Re₂TaSe₄Te₂ [No. 156]; r²SCAN+D3(BJ); crystallographic density Dx 8.801 g cm⁻³; average nearest-neighbour interatomic distance 2.602 Å; a 3.494 Å; length of lattice vector c 20.07 Å; mean distance d_avg of the 6 nearest atoms from the Re site 2.524 Å
WTa₆Si [No. 200]; DFT (r2SCAN); crystallographic density Dx 15.67 g cm⁻³; average nearest-neighbour interatomic distance 2.638 Å; a 5.162 Å; mean distance d_avg of the 14 nearest atoms from the Ta site 2.999 Å
Pb₃Mg₃Se₂Te₄ [No. 156]; DFT-PBEsol; crystallographic density Dx 5.297 g cm⁻³; average nearest-neighbour interatomic distance 2.822 Å; a 4.434 Å; length of lattice vector c 25.09 Å; mean distance d_avg of the 4 nearest atoms from the Pb site 3.096 Å
Zr₂ReS₂Se₄ [No. 156]; r²SCAN+rVV10; crystallographic density Dx 5.864 g cm⁻³; average nearest-neighbour interatomic distance 2.599 Å; a 3.534 Å; length of lattice vector c 19.61 Å; mean distance d_avg of the 6 nearest atoms from the Zr site 2.669 Å
CaCu₂GeS₂Se₂ [No. 5]; hybrid DFT (HSE06); crystallographic density Dx 4.277 g cm⁻³; average nearest-neighbour interatomic distance 2.347 Å; a 11.36 Å; lattice parameter b 6.048 Å; length of lattice vector c 6.073 Å; interaxial angle β in the conventional cell 120.7 degrees
Cd2SbCl [R3m]; DFT (r2SCAN); crystallographic density Dx 4.766 g cm⁻³; average nearest-neighbour interatomic distance 2.761 Å; a 4.719 Å; length of lattice vector c 20.71 Å; mean distance d_avg of the 4 nearest atoms from the Sb site 2.734 Å
Mn₂FeSi₂ [No. 71]; DFT (r2SCAN); crystallographic density Dx 5.842 g cm⁻³; average nearest-neighbour interatomic distance 2.350 Å; a 3.756 Å; lattice parameter b 4.941 Å; length of lattice vector c 6.796 Å; mean distance d_avg of the 15 nearest atoms from the Mn site 2.788 Å
Al₄In₂N₃P₃ [No. 156]; DFT (r2SCAN); crystallographic density Dx 3.910 g cm⁻³; average nearest-neighbour interatomic distance 2.106 Å; a 3.595 Å; length of lattice vector c 17.92 Å; average P-site bond length (first coordination sphere) 2.330 Å
Al₃AsSeS₂ [No. 8]; r²SCAN+rVV10; crystallographic density Dx 3.424 g cm⁻³; average nearest-neighbour interatomic distance 2.309 Å; a 6.398 Å; lattice parameter b 10.37 Å; length of lattice vector c 5.362 Å; interaxial angle β in the conventional cell 125.4 degrees
Li3YAs2 [P-3m1]; DFT (r2SCAN); crystallographic density Dx 4.116 g cm⁻³; average nearest-neighbour interatomic distance 2.624 Å; a 4.222 Å; length of lattice vector c 6.783 Å; mean distance d_avg of the 14 nearest atoms from the Y site 3.224 Å
Ni₂Pd₅Si₂Ge₂ [No. 156]; DFT (r2SCAN); crystallographic density Dx 8.651 g cm⁻³; average nearest-neighbour interatomic distance 2.417 Å; a 3.922 Å; length of lattice vector c 12.26 Å; average Pd-site bond length (first coordination sphere) 2.804 Å
Ti4PAsSb2 [P2/m]; DFT (r2SCAN); crystallographic density Dx 5.948 g cm⁻³; average nearest-neighbour interatomic distance 2.550 Å; a 6.437 Å; lattice parameter b 3.685 Å; length of lattice vector c 6.715 Å; interaxial angle β in the conventional cell 108.5 degrees